{"formula": "InGaZnO₄ quenched into the amorphous state at 3 K ps⁻¹", "case": "O atom (bonded to 2 In, 1 Ga and 1 Zn; 2.96 Å from the defect) at an O vacancy with one H 2.3 Å away (charge -1; as H on metal; the missing O was bonded to 2 In and 1 Ga; the metals nearest to the vacant site are Ga at 1.4 Å, In at 1.8 Å, In at 2.2 Å, Ga at 3.3 Å and Zn at 3.5 Å)", "xc": "r2SCAN", "remark": "such values missed their lab check; a learned potential made the glass; metals trap two of the electrons, and in HSE06 such forms are almost never as stable as charge +1", "quadrupole coupling C_Q of ¹⁷O [MHz]": -2.53, "field-gradient asymmetry η": 0.34}
{"formula": "amorphous indium gallium oxide with an atomic In:Ga ratio of 1:5", "case": "O atom (bonded to 3 Ga at 1.85 to 1.90 Å) (the highest in coupling of 3 such), quenched structure 7, no defects", "xc": "LAK on r2SCAN geometries", "remark": "such values missed their lab check; a learned potential made the glass", "quadrupole coupling C_Q of ¹⁷O [MHz]": 5.81}
{"formula": "In-Ga-Zn oxide (amorphous, 2:3:1 metal atomic ratio)", "case": "O atom (bonded to 3 Ga and 1 Zn; 3.26 Å from the defect) at an O vacancy (charge +2; the missing O was bonded to 1 In, 1 Ga and 1 Zn; nearest metals Zn at 1.7 Å, Ga at 1.9 Å, In at 2.3 Å, Ga at 3.5 Å and Ga at 3.8 Å)", "xc": "r2SCAN", "remark": "such values missed their lab check; a learned potential made the glass; the sign means little, as η is near 1", "quadrupole coupling C_Q of ¹⁷O [MHz]": -3.30, "field-gradient asymmetry η": 0.93}
{"formula": "amorphous Ga-Zn oxide (Ga:Zn = 2:1)", "case": "O atom (bonded to 2 Ga and 1 Zn; 3.14 Å from the defect) at an O vacancy holding one H (charge +1; as H on metal; the missing O was bonded to 2 Ga and 1 Zn; nearest metals Ga at 1.6 Å, Zn at 2.4 Å, Ga at 2.4 Å, Ga at 3.1 Å and Ga at 3.1 Å)", "xc": "r2SCAN", "remark": "such values missed their lab check; a learned potential made the glass", "quadrupole coupling C_Q of ¹⁷O [MHz]": 4.85, "field-gradient asymmetry η": 0.27}
{"formula": "amorphous gallium zinc oxide with an atomic Ga:Zn ratio of 5:1", "case": "O atom (bonded to 3 Ga; 3.59 Å from the defect) at interstitial H (charge -1; as a hydroxyl; nearest metals Ga at 2.4 Å, Ga at 2.5 Å, Zn at 2.8 Å, Ga at 2.9 Å and Ga at 3.0 Å)", "xc": "HSE06 on r2SCAN geometries", "remark": "such values missed their lab check; a learned potential made the glass; metals trap two of the electrons; includes a lasting rearrangement of the glass", "quadrupole coupling C_Q of ¹⁷O [MHz]": 5.84}